Computed values

bare Ru(0001) versus methylated amorphous SiO2 (a model of SiOCH), with 2.8 Si-CH3 and 1.4 OH per nm², initial uptake of tricarbonyl(trimethylenemethane)ruthenium after the inhibitor 1,2,4-triazole (100 Pa; a layer with a one-molecule gap in each cell wherever it stays), precursor at 10 Pa by transition-state theory on optB88-vdW//r2SCAN+rVV10 (no better than guessing on published processes) (remark: r2SCAN+rVV10 missed its lab check on sticking probabilities; first steps on ideal surfaces, not a film's selectivity; one patch of a glass that a learned potential made; the limits are for a further step that takes 1 s or no time; the slab may have a lower form; this approach missed its lab check on selectivity; uptake on Ru(0001) is rough; uptake on SiOCH may be too low) -> lower bound on log10(r_uptake on Ru(0001) / r_uptake on SiOCH) at 250 °C 7.5, lower bound on log10(r_uptake on Ru(0001) / r_uptake on SiOCH) at 350 °C 6.8, upper bound on log10 of the uptake-rate ratio, Ru(0001) to SiOCH, at 250 °C 9.1, upper bound on log10 of the uptake-rate ratio, Ru(0001) to SiOCH, at 350 °C 10.3